| formula | theory | remark | log10 of the desorption rate constant in s⁻¹ at 200 °C | log10 of the desorption rate constant in s⁻¹ at 300 °C | log10 of the desorption rate constant in s⁻¹ at 400 °C |
|---|---|---|---|---|---|
| AlClI<sub>2</sub> adsorbed on the (10-11) facet of Ni<sub>2</sub>Al<sub>3</sub> with Al as the terminating layer | detailed balance with unit sticking on r2SCAN+rVV10//rev-vdW-DF2 | the same calculation in rev-vdW-DF2 missed its lab check on binding energies | -13.4 | -8.1 | -4.4 |
| CH3CH(CH3)NC(CH3)NC(CH3)CH3 adsorbed on Al-terminated NiAl(100) | detailed balance with unit sticking on optB88-vdW//rev-vdW-DF2 | the same calculation in rev-vdW-DF2 missed its lab check on binding energies | -18.5 | -11.8 | -7.1 |